Simulation summary

PbHf<sub>3</sub>O<sub>7</sub> [P2<sub>1</sub>/m, #11] was studied in PBEsol, where its m<sub>e</sub>* equals 0.82 m0.
Within PBEsol, a neutral Ga-on-Ba antisite in Ba<sub>2</sub>Pt<sub>4</sub>Ga<sub>3</sub>Sb [C222, #21] (30-site supercell, all Δμ = 0 relative to the elemental phases) is found to have a ΔE<sub>f</sub> of 3.18 eV.
P incorporated on the Te sublattice (site 1 of 2) in Sc<sub>4</sub>AsTe<sub>3</sub> [I4/mmm, #139] (site fraction 1/12) was studied in PBEsol, where its ΔE<sub>sub</sub> equals -0.70 eV.
Ga incorporated on the Ge sublattice in Ru<sub>4</sub>GeSi<sub>3</sub> [P4/mmm, #123] (site fraction 1/4) was studied in HISS, where its DOS within ~0.4 eV of E<sub>F</sub> equals 0.113 states/eV per atom.
Within r2SCAN, L12 PtNi3 [Pm-3m] is found to have a magnetization M of 0.71 μ_B/atom. As measured, it has a saturation moment per atom of 0.415 μB (Cu3Au type, 0 K, ordered state).
A neutral Ti vacancy (site 2 of 3) in NbTi<sub>5</sub>O<sub>12</sub> [C2/m, #12] (36 atoms/cell) was studied in r2SCAN, where its DOS within ~0.4 eV of E<sub>F</sub> equals 0.376 states/eV per atom.
Bi substituting for Te in MnZn3Te4 [P-42m] (1 in 16) was studied in r2SCAN, where its net spin magnetization integrated over the cell equals 1 μ_B and its maximum spin magnetic moment on a single atom equals 4.485 μ_B.
Ni incorporated on the Mo sublattice in A15 Mo<sub>3</sub>Si (site fraction 1/24) was studied in r2SCAN, where its lattice parameter a equals 4.872 Å, its mean distance between the dopant and its 14 nearest neighbours equals 2.812 Å and its volumetric strain based on volume per atom equals -0.757 %.
Within r2SCAN, vanadium incorporated on the Co sublattice in B2 CoAl (site fraction 1/16) (remark: doubtful) is found to have a DOS within ~0.4 eV of E<sub>F</sub> of 0.326 states/eV per atom, a spin polarization around the Fermi energy of 38.09 %, a net spin magnetization integrated over the cell of 5.704 μ_B and a maximum spin magnetic moment on a single atom of 2.120 μ_B.
A neutral Ga-on-Rh antisite in YRhGa [Pnma] (24-atom cell, from the pure elements) was studied in SG4 (remark: doubtful: it includes the strain energy of another functional's geometry), where its ΔE<sub>f</sub> equals 0.40 eV.
Within HSE06, Pt<sub>2</sub>S<sub>3</sub> [R-3m, #166] is found to have a DOS within ~0.4 eV of E<sub>F</sub> of 0.175 states/eV per atom.
Within SOGGA, a neutral Sb-on-Te antisite (4-fold site) in a sheet of Sb<sub>2</sub>Te<sub>5</sub> (35 atoms/cell) (remark: doubtful) is found to have a net spin magnetization integrated over the cell of 0.958 μ_B.
Sn incorporated on the In sublattice (site 8 of 8) in Mg<sub>2</sub>In<sub>4</sub>Ga [P1, #1] (site fraction 1/16) was studied in r2SCAN, where its ΔE<sub>sub</sub> equals 0.14 eV.
A neutral Zr-on-Mn antisite in MnV<sub>2</sub>ZrO<sub>6</sub> [R3, #146] (40 atoms/cell) was studied in PBEsol, where its calculated electronic gap between occupied and empty levels equals 0.000 eV.
Cd<sub>2</sub>Zn<sub>3</sub>S<sub>4</sub>Se [Imm2, #44] was studied in PBEsol, where its K<sub>0</sub> equals 69 GPa.
Within PBEsol, the KCNSe(010) surface [Pbcm, #57] (slab thickness = 16.7 Å) is found to have an E<sub>vac</sub> − E<sub>VBM</sub> of 5.56 eV.
Within HSE06+D3(BJ), Sb incorporated on the Se sublattice (site 4 of 5) in Hf<sub>4</sub>S<sub>2</sub>Se<sub>5</sub>Te [Pm, #6] (site fraction 1/20) (remark: doubtful) is found to have a ΔE<sub>sub</sub> of 3.08 eV.
Within mTASK, the YRhAu<sub>2</sub>(100) surface [I4/mmm, #139] (slab thickness = 8.0 Å) is found to have a vacuum work function of 3.24 eV.
Within r2SCAN+D3(BJ)-ATM, Se incorporated on the S sublattice (5-fold site) in Y<sub>2</sub>OS<sub>2</sub> [P2<sub>1</sub>/c, #14] (site fraction 1/16) is found to have a calculated maximum bandgap in the neighbourhood of the Fermi energy of 2.888 eV and a calculated electronic gap between occupied and empty levels of 2.888 eV.
Rh incorporated on the W sublattice (6-fold site) in triclinic La<sub>2</sub>W<sub>2</sub>O<sub>9</sub> (site fraction 1/4) was studied in r2SCAN, where its ΔE<sub>sub</sub> equals 8.33 eV.
the HfTiGe<sub>4</sub>(110) surface [C2/m, #12] (slab thickness = 11.8 Å) was studied in PET-OMat-S (machine-learned potential), where its surface energy equals 0.99 J/m2.
Within HSE06, Cd incorporated on the Al sublattice in Rh<sub>3</sub>Al [P4/mbm, #127] (site fraction 1/8) (remark: doubtful: it includes the strain energy of another functional's geometry) is found to have a ΔE<sub>sub</sub> of 3.26 eV.
Within PBEsol, the LaYCo<sub>2</sub>(010) surface [Amm2, #38] (slab thickness = 6.0 Å) is found to have a surface energy of 1.44 J/m2.
Within r2SCAN, the HfZrBi(110) surface [I4mm, #107] (slab thickness = 7.9 Å) is found to have a DOS within ~0.2 eV of E<sub>F</sub> of 1.091 states/eV per atom.